Simulation summary

tetragonal Cu2W5V3 (P4/nmm)
functional: DFT-r2SCAN
heat of formation: -0.06 eV/atom

BaSr2Mn4Hg2As4 (Cmmm)
functional: DFT-r2SCAN
net spin moment: 0.00 μB/atom